[transition-state theory on rev-vdW-DF2//r2SCAN+rVV10] TiN (100), bare, reaction MoF6 → MoF5* + F* at a full inhibitor layer of acetylacetone (enol) (bound by Hacac → C5H7O2* + ½ H2; 3.4 per nm²), at a gas pressure of 10 Pa, in a 1.78 nm² simulation cell (remark: not checked against measurements; a product has no bond to the surface, and might desorb; each molecule is taken to wait as the bound ion; from a constrained structure, not a true saddle; its electronic state is in doubt; the adsorbed precursor is ionized, so this holds only at about one per cell; the product can fall back, so it assumes a further step that takes 1 s; the top may be a constrained point on the way into the layer; with estimated vibrations): common logarithm of the net per-site reaction rate in s⁻¹ at 250 °C, competition from other reactions ignored = -6.5, common logarithm of the net per-site reaction rate in s⁻¹ at 400 °C, competition from other reactions ignored = -2.7, common logarithm of the net per-site reaction rate in s⁻¹ at 550 °C, competition from other reactions ignored = -1.9
[r²SCAN] Si-terminated fluorite CoSi2(111) / 7 atomic planes of Ta-terminated rock-salt TaN(111) / Si-terminated fluorite CoSi2(111) junction, bottom-up layer order, 9:13:9 surface meshes in the common cell, largest strain 0.4%, in-plane misorientation of close-packed rows 14° between layers 1 and 2 and 14° between layers 2 and 3, crystal axes of the two leads aligned (remark: this method missed its lab check; an idealized interface; a lower structure may exist): work of adhesion between the TaN and the upper CoSi2 = 3.40 J/m^2
[rev-vdW-DF2//r2SCAN+rVV10] amorphous HfO2 surface with an F coverage of 6.7 nm⁻², reaction HfH2* + 2 F* → Hf vacancy + HfH2F2(g) at a top Hf atom (originally bonded to 5 F and 1 O), 1.19 nm² supercell (remark: not checked against measurements; one patch of a glass that a learned potential made; the surface is metastable, as it has a lower form): desorption energy of the volatile etch product = 3.81 eV
[harmonic transition-state theory on rev-vdW-DF2] conversion of surface-bound cyclo[C(CH2)CHCHCHCH] to cyclo[C(CH)CHCHCHCH] by O adatoms, with OH* as co-product, on Rh(111) (remark: this method missed its lab check on barriers): log10 of the forward rate constant in s⁻¹ at 200 °C, per site at unit coverages = -3.0, log10 of the forward rate constant in s⁻¹ at 300 °C, per site at unit coverages = -0.2, log10 of the forward rate constant in s⁻¹ at 400 °C, per site at unit coverages = 1.8, base-10 logarithm of the per-site reverse rate constant in s⁻¹ at 300 °C and unit coverages = 5.8
[r2SCAN+rVV10] bare W(110), reaction HfCl4 → HfCl3* + Cl* at a full inhibitor layer of dichlorodimethylsilane (bound by SiMe2Cl2 → SiC2H6* + 2 Cl*; 2.0 per nm²), less one molecule per cell,, 1.48 nm² cell (remark: not checked against measurements; the inhibitors move aside, over an unknown barrier): E(adsorbed products) − E(separated reactants) = -2.76 eV
[HSE06 (relaxed in HSE06)] interstitial H in non-crystalline In-Ga oxide of metal ratio In:Ga = 3:1, 180-atom model no. 2 (remark: a learned potential made the glass; not checked against measurements; the RPA puts such levels lower in energy): E_CBM − ε(+1/-1) for the lowest-energy site at each q (hydride only at q = -1) = -1.10 eV, energy of the conduction band minimum relative to the (+1/-1) transition level, between each charge state's most favourable site = -0.80 eV
[r2SCAN ΔSCF on r2SCAN+rVV10 geometries] hydroxylated α-cristobalite SiO2(101) (single silanols, 4.9 OH/nm²), C atom (in C10H23MoN3; bonded to 3 H and N) of the adsorbed product of the step O-Mo(NtBu)2(NMe2)* + O → O-Mo(NtBu)2(NMeCH2)* + OH (earlier: Mo(NtBu)2(NMe2)2 binds at O-H and loses NMe2 as HNMe2), adsorbed at an areal density of 0.61/nm² (remark: not checked against measurements; the product may have lower forms): core-level C 1s binding-energy shift (relative to C bonded to 3 H and N in gaseous Mo(NtBu)2(NMe2)2) = 1.03 eV, initial-state part of the C 1s shift (relative to C bonded to 3 H and N in gaseous Mo(NtBu)2(NMe2)2) = 1.56 eV, final-state (screening) part of the C 1s shift (relative to C bonded to 3 H and N in gaseous Mo(NtBu)2(NMe2)2) = -0.53 eV
[transition-state theory on r2SCAN-D4//PBE0-D3(BJ)] the gas-phase reaction Rh(allyl)3 + NH3 → Rh(allyl)2(NH2) + propene (remark: not checked against measurements; the barrier from the reactants' complex may be much higher): log10 of the pseudo-first-order rate coefficient (s⁻¹) at 200 °C under 100 Pa of the co-reactant = -11.9, log10 of the pseudo-first-order rate coefficient (s⁻¹) at 300 °C under 100 Pa of the co-reactant = -9.4, log10 of the pseudo-first-order rate coefficient (s⁻¹) at 400 °C under 100 Pa of the co-reactant = -7.6
[r2SCAN+rVV10] OH-terminated β-Ga2O3(010) with 5.8 terminal OH/nm² plus 5.8 bridging OH/nm², reaction O-H* + InCl3 → O-InCl2* + HCl (first ligand exchange), 1.37 nm² supercell (remark: this method missed its lab check on barriers; no saddle was found): Ea from the adsorbed state = 2.45 eV
[r2SCAN-D4//ωB97X-D3(BJ)] gas-phase dissociation IrCp(NCMe) → Ir(NCMe) + Cp, NCMe: acetonitrile (remark: not checked against measurements): BDE at 0 K = 3.51 eV
[r²SCAN] ruthenium aluminide in Pm-3m, cubic, freestanding (100) thin film (t = 0.45 nm), 3 atomic layers, symmetric Al termination (remark: magnetic here, unlike the bulk, perhaps spuriously): largest atomic moment, m_max = 0.14 μ_B, lowest site magnetic moment (largest moment taken as positive) = 0.03 μ_B, net magnetic moment per 3-atom cell (sum of atomic moments) = 0.20 μ_B
[rev-vdW-DF2] Mo(CH3) on Mo(110) (remark: this method missed its lab check): E_f [reference phases: Mo(s), CH4(g), H2(g)] = 1.36 eV